First-principles data

GaHgVZn in No. 47 was studied in r2SCAN, where its transverse acoustic velocity vT in polycrystalline form equals 2.400 km/s and its θD from the mean sound velocity equals 318.9 K.
A substitutional Ag impurity at the Zn site (Ag_Zn) in CZTS in No. 31 (1/4 substitution) was studied in PBEsol, where its substitution energy E_sub equals 1.4 eV.